Calculated properties

| Compound | Symmetry | Method | Result |
|---|---|---|---|
| O1 Pt2 Zr4 | #227 | r²SCAN | wavelength (dip in reflectance) 530 nm; reflectance (dip in reflectance) 44 % |
| Al3 N1 O3 | #62 | r2SCAN with spin–orbit coupling | valence spin splitting 0.00 meV; valence spin splitting coefficient α 0.00 eV Å; conduction spin splitting 0.00 meV; conduction spin splitting coefficient α 0.00 eV Å |
| Ag2 Au1 Ba6 O1 | #14 | r²SCAN | states at the Fermi level 0.62 per eV per atom |
| BaCa4 | R-3m | r²SCAN | volume 47 Å³ per atom |
| Ba1 S4 Tm2 | #62 | r2SCAN+rVV10 | electron effective mass 0.48 electron masses |
| Ag2 Au1 Zn6 | #12 | r²SCAN | absorption of a small sphere in water (400 to 700 nm) 15 μm²/μm³; absorption of a small sphere in water (700 to 1350 nm) 1.8 μm²/μm³ |
| Pd4 Ru1 Ti3 | #123 | r²SCAN | formation energy -0.7 eV per atom |
| C7H10N6O8S | #2 | r2SCAN+rVV10 | electron mass (at 4° from b) 6.2 m_e; electron mass (at 9° from c) 20 m_e |
| Al1 Cs1 Rb2 Sb2 | #72 | r2SCAN+rVV10 | electron mass (along a) 0.19 m_e; electron mass (along c) 0.24 m_e; electron mass (along b) 0.24 m_e |
| Cu1 In1 Ni1 Pt1 | #216 | r²SCAN | states at the Fermi level 0.52 per eV per atom |
| Gd3 La1 O16 V4 | #21 | r2SCAN shifted to the HSE06 gap | onset of direct absorption at 1 per μm 4.79 eV; computed onset above band gap 0.27 eV; onset of direct absorption at 10 per μm 5.19 eV; direct absorption at 589 nm 0.00 per μm; efficiency of an ideal solar cell 0.5 μm thick by direct absorption 0.0 % |
| Au2 Pt1 Sc1 | #139 | r²SCAN | formation energy -0.8 eV per atom |